Simulation summary

Ga at the Σ9 (114)[1-10] symmetric tilt grain boundary in bcc Mo, most stable site, one solute atom per 0.84 nm² / DFT (r2SCAN) / d_min(Ga-Mo) at the Ga solute 2.58 angstrom / Bader charge of the Ga solute -0.51 e / Voronoi volume of the Ga solute 14.8 Å^3